Calculations on the titanium nickel palladium arsenide Ti3Ni3PdAs4 (Pm) with r2SCAN yield a mean Bader charge on titanium atoms of 1.45 e, a mean Bader charge on nickel atoms of -0.13 e, a mean Bader charge on palladium atoms of -0.60 e and a mean Bader charge on arsenic atoms of -0.84 e.
With r2SCAN, we obtain for Lu(OH)Se (P21/m) an effective mass of holes in the b direction of 0.33 mₑ, a hole effective mass along the a axis of 0.91 mₑ and an effective mass of holes along c* of 30 mₑ.
With r2SCAN + spin-orbit coupling, we obtain for the Y-Fe-Al compound YFe8Al4 (I4/mmm) a magnetocrystalline anisotropy coefficient of 0.043 MJ/m³, a magnetic anisotropy energy (MAE) of 0.0061 meV per magnetic atom, a magnetic anisotropy field HK of 0.089 T, a magnetic hardness parameter √(K/(μ₀M_s²)) of 0.19, a theoretical maximum energy product of 80 kJ/m³ and a spin magnetization μ₀M of 1.21 T.
Calculations on the V-Mn-Fe compound V3MnFe2 (P4/mmm) with r2SCAN (remark: metallic, and in good metals electrons carry most of the heat) yield a bulk-to-shear modulus ratio of 1.19, a longitudinal sound velocity of 6.01 km s⁻¹, a transverse sound velocity of 3.78 km s⁻¹, an average sound velocity of 4.17 km s⁻¹, a characteristic Debye temperature Θ of 526 K and a minimum phonon thermal conductivity of 1.4 W/m·K.
Calculations on the Ca-Sc-Pt compound CaSc5Pt6 (Cmmm) with r2SCAN yield a calculated band gap including spin-orbit coupling of 0.00 eV.
With r2SCAN, we obtain for the Ta-Nb-W compound Ta3Nb4W2 (C2/m) a L* (CIELAB colour) of 78, a CIELAB red-green coordinate a* of 0.00, a color parameter b* of 2 and a C*ab of 2.
Calculations on silver indium sulfide (AgInS2) (R3m) with r2SCAN yield a S 3p-band center vs. VBM (occupied states) of -2.51 eV.
Calculations on Th2TiN4 (Cmce) with r2SCAN yield a calculated energy band gap of 0.58 eV.